compound & symmetry & functional & result & experimental value \\
\hline
brushite (CaHPO$_4$·2H$_2$O) & - & r2SCAN and r2SCAN+rVV10 & max. EO coefficient r$_{ij}$ 1.59 pm/V; largest product of the cubed refractive index and the Pockels coefficient 6.14 pm/V; largest n³r divided by the dielectric constant along the field 1.00 pm/V & - \\
Cu$_2$SiSe$_3$ & Cmc2$_1$ & r2SCAN & max. EO coefficient r$_{ij}$ 2.91 pm/V; largest product of the cubed refractive index and the Pockels coefficient 98.9 pm/V; largest n³r divided by the dielectric constant along the field 7.71 pm/V & - \\
TiRhAs & F$\bar{4}$3m & r2SCAN & max. EO coefficient r$_{ij}$ 0.62 pm/V; largest product of the cubed refractive index and the Pockels coefficient 43.6 pm/V; largest n³r divided by the dielectric constant along the field 1.76 pm/V; n 4.119 & - \\
cubic K$_2$Sn$_2$O$_3$ & - & r2SCAN & max. EO coefficient r$_{ij}$ 0.53 pm/V; largest product of the cubed refractive index and the Pockels coefficient 5.24 pm/V; largest n³r divided by the dielectric constant along the field 0.59 pm/V; n 2.141 & - \\
Sr$_2$YAlS$_5$ & Cmc2$_1$ & r2SCAN & max. EO coefficient r$_{ij}$ 1.64 pm/V; largest product of the cubed refractive index and the Pockels coefficient 17.1 pm/V; largest n³r divided by the dielectric constant along the field 1.40 pm/V & - \\
BaAg2SnS4 & I222 & r2SCAN & max. EO coefficient r$_{ij}$ 5.21 pm/V; largest product of the cubed refractive index and the Pockels coefficient 71.3 pm/V; largest n³r divided by the dielectric constant along the field 6.23 pm/V & - \\
In$_2$AlP$_3$ & I$\bar{4}$m2 & r2SCAN & max. EO coefficient r$_{ij}$ 2.03 pm/V; largest product of the cubed refractive index and the Pockels coefficient 52.3 pm/V; largest n³r divided by the dielectric constant along the field 4.58 pm/V & - \\
Ca$_4$SbPO & I4mm & r2SCAN & max. EO coefficient r$_{ij}$ 1.50 pm/V; largest product of the cubed refractive index and the Pockels coefficient 28.6 pm/V; largest n³r divided by the dielectric constant along the field 1.97 pm/V & - \\
BaAl4Se7 & Pc & r2SCAN and r2SCAN+rVV10 & max. EO coefficient r$_{ij}$ 4.04 pm/V; largest product of the cubed refractive index and the Pockels coefficient 49.3 pm/V; largest n³r divided by the dielectric constant along the field 3.73 pm/V & - \\
Cu2MgSiTeSe3 & Cm & r2SCAN & max. EO coefficient r$_{ij}$ 4.68 pm/V; largest product of the cubed refractive index and the Pockels coefficient 105 pm/V; largest n³r divided by the dielectric constant along the field 10.7 pm/V & - \\
BaSi2P2 & P42mc & r2SCAN & max. EO coefficient r$_{ij}$ 2.99 pm/V; largest product of the cubed refractive index and the Pockels coefficient 82.0 pm/V; largest n³r divided by the dielectric constant along the field 5.59 pm/V & - \\
AlSb & - & r2SCAN and r2SCAN+rVV10 & max. EO coefficient r$_{ij}$ 2.14 pm/V; largest product of the cubed refractive index and the Pockels coefficient 69.1 pm/V; largest n³r divided by the dielectric constant along the field 6.04 pm/V; n 3.186 & refractive index = 3.18 \\